uncovered (111) face of iridium, surface Ir atom (bonded to 9 Ir, and to C of the adsorbate; 0.3 Å above the adsorbate-free surface's top heavy atom; one of 2 alike) beside reacted Mo(CO)6 (split into C4MoO4 (on Ir) and 2 × CO (on Ir)), adsorbed at a surface density of 0.98 × 10¹⁴ per cm² by r2SCAN ΔSCF on r2SCAN+rVV10 geometries (remark: its lab check passed, but had no case like this; other products may be lower) -> Ir 4f7/2 BE (vs. E_F, one-point calibration to experiment) 61.04 eV, Ir 4f7/2 core-level shift with respect to the substrate line 0.23 eV, initial-state component of the Ir 4f7/2 binding energy shift with respect to the substrate line -0.10 eV, final-state contribution to the Ir 4f7/2 core-level shift relative to the substrate peak 0.33 eV
hydroxylated α-cristobalite SiO2(101) (single silanols, 4.9 OH/nm²), C atom (in a molecule with no bond to the surface; bonded to 3 F and C; one of 2 alike) of intact adsorbed hexafluoroacetylacetone (enol), adsorbed at a surface density of 0.61 × 10¹⁴ per cm² by HSE06 ΔSCF on r2SCAN+rVV10 geometries (remark: not checked against measurements) -> C 1s core-level shift (CLS) referenced to C in gas-phase hfacH bound to 3 F and C with bond lengths to heavy atoms of 1.32, 1.34, 1.35 and 1.54 Å 0.03 eV
hydrogen-terminated Si(001)-2×1 surface with SB steps in the non-rebonded configuration, reaction H* + H* → H2(g) (recombinative desorption) at two neighbouring atoms of a step's edge (Si-H and Si-H), 4.73 nm² slab cell by r2SCAN+rVV10 (remark: not checked against measurements) -> reaction energy with products at infinite separation 2.28 eV
amorphous-phase InGaZnO4, Zn atom (bonded to 3 O; to 4 O without the defect; 2.24 Å from the defect) at an O vacancy (charge 0; the missing O was bonded to 1 In, 1 Ga and 1 Zn; nearest metals In at 1.6 Å, Ga at 1.7 Å, Zn at 2.2 Å, Zn at 3.0 Å and Ga at 3.6 Å) by LAK on r2SCAN geometries (remark: such values missed their lab check; a learned potential made the glass) -> C_Q(⁶⁷Zn) 48.9 MHz
a-In–Ga–Zn–O with cation ratio In:Ga:Zn = 1:1:4, O atom (bonded to 4 Zn; 2.53 Å from the defect) at an O vacancy holding one H (charge -1; as H on metal; the missing O was bonded to 4 Zn; nearest metals Zn at 1.5 Å, Zn at 1.7 Å, In at 2.1 Å, Zn at 2.7 Å and Zn at 3.3 Å) by DFT-r2SCAN (remark: not checked against measurements; a learned potential made the glass; it may ionize in a larger cell; metals trap two of the electrons, and in HSE06 such forms are almost never as stable as charge +1; without the cell's charged background, about 0.2 eV higher per unit of positive charge; with the core hole its sign may differ) -> initial-state ΔBE(O 1s) vs. the O mean in the defect-free film -0.24 eV, initial-state oxygen 1s core-electron binding energy minus that of the same atom without the defect -0.21 eV
Hf0.5Zr0.5O2 (Pca2₁) doped with Ge at 6.25% of the cation sublattice, (111) layer under equibiaxial strain of +2%, one Hf15Zr15Ge2O64 special quasi-random cell, domain-wall-free polarization reversal through the tetragonal phase by DFT-PBEsol (remark: not checked against measurements; the tetragonal structure is distorted) -> polarization reversal barrier 27.1 meV per formula unit, E_reversed − E_initial (dopants fixed in place) 15.8 meV per formula unit, half the switched polarization along c 38.9 μC cm⁻²
ZrO2 [Pca21], Ge on Zr's site by DFT-r2SCAN -> Bader charge of the Ge atom in charge state +2 2.54 e, Bader charge of the Ge atom in charge state 0 2.49 e, Bader charge of the Ge atom in charge state -2 1.42 e
isolated neutral Ni–Y atom pair, lowest state found, repulsive part of V(R), classical collision of moving Ni with stationary Y, lab-frame projectile energy by scalar-relativistic r2SCAN (remark: not checked against measurements) -> −(1/N)(dE/dx)_n at E = 166 eV 290 eV Å², −(1/N)(dE/dx)_n at E = 498 eV 562 eV Å², −(1/N)(dE/dx)_n at E = 1660 eV 1080 eV Å², −(1/N)(dE/dx)_n at E = 4981 eV 1700 eV Å²
Ru [P6_3/mmc], substitutional phosphorus dopant (P_Ru) by DFT-PBEsol (remark: not checked against measurements) -> site energy of P relative to its most favourable site, E_f − E_f,min 0.00 eV
interstitial B at the Σ11 (113)[1-10] symmetric tilt grain boundary in fluorite CoSi2, boundary loaded with 2.13 solute atoms per nm² by DFT-r2SCAN -> minimum B-Co distance 2.05 angstrom, minimum B-Si distance 2.08 angstrom, dilation normal to the GB plane relative to the clean GB 0.14 angstrom
Si-N bond scission by aqueous H3PO4 in Si(NH2)2F-NHSiH3 (a model cluster for Si3N4), associative attack at 1 molar etchant, with 2 more water molecules included explicitly by LC-ωPBE-D3(BJ)/SMD//B3LYP-D4 (remark: this method missed its lab check; the change with temperature is unreliable; probably overstates the barrier, as another protonated group would leave first; ωB97M-V's Si-N barriers are far below those from measured etch rates) -> log10 of the per-bond transition state theory rate in s⁻¹ at 80 °C in 1 M etchant 9.2, log10 of the per-bond transition state theory rate in s⁻¹ at 160 °C in 1 M etchant 9.7
pristine Cu(111) compared to a-SiO2 with a surface OH density of 4.1 per nm², initial uptake of HfCl4 after the inhibitor acetic acid (100 Pa; a full layer wherever it stays), p_precursor = 10 Pa by transition-state theory on r2SCAN+rVV10 (no better than guessing on published processes) (remark: this method missed its lab check on sticking probabilities; first steps on ideal surfaces, not a film's selectivity; one patch of a glass that a learned potential made; the limits are for a further step that takes 1 s or no time; the slab has a lower form; this approach missed its lab check on selectivity; uptake on Cu(111) is rough; uptake on SiO2 may be too low) -> lower bound on log10(r_uptake on Cu(111) / r_uptake on SiO2) at 150 °C 0.0, maximum log10 ratio of uptake rates, Cu(111) over SiO2, at 150 °C (upper bound) 2.5
CHCHCHC* dissociation to CCHCHC* + H* at the (0001) surface of cobalt by r2SCAN+rVV10//rev-vdW-DF2 (remark: not checked against measurements; its magnetic state may differ from rev-vdW-DF2's) -> surface reaction energy ΔE, each adsorbate in its own cell 0.06 eV
sinoite (Si2N2O), oxygen divacancy (V_O–V_O), charge -2, atom: Si with 3 N at 1.75 to 1.96 Å and 1 Si at 2.31 Å, 1.3 Å from the defect by PBEsol ΔSCF on r2SCAN geometries (remark: such values missed their lab check; the frozen core may make Si's shifts 10 to 20% too large) -> Si 2p binding energy shift with respect to the pristine bulk -2.79 eV
gaseous InH2(NHtBu)⁻, doublet, anion of: (tert-butylamido)dihydridoindium by ωB97X-D3(BJ) -> In–H distance (center to ligand) 1.789 angstrom, In–N distance 2.145 angstrom, H–In–H angle 113 degrees, minimum bond angle θ(H–In–N) 102 degrees, widest angle at indium between In–H and In–N bonds 109 degrees
CH3CNCH3 adsorbed on Ni/Si-terminated NiSi(111) by rev-vdW-DF2 (remark: this method missed its lab check) -> E_form (ref. CH4(g), NH3(g), H2(g)) 1.82 eV